First-principles data

α-cristobalite SiO2(101) surface with 4.9 single silanol groups per nm², gain peak (mostly the antisymmetric N-H stretch of NH2 bonded to Hf) in the infrared difference spectrum (after less before, reacting groups only, field normal to the surface, 20 cm-1 line width) of the step O-HfBr3* + NH3 → O-HfBr2(NH2)* + HBr (earlier: HfBr4 binds at O-H and loses Br as HBr), 1.6 nm² cell; r²SCAN+rVV10 (remark: such values missed their lab check in r2SCAN+rVV10; the product may have lower forms); harmonic wavenumber: 3564 cm-1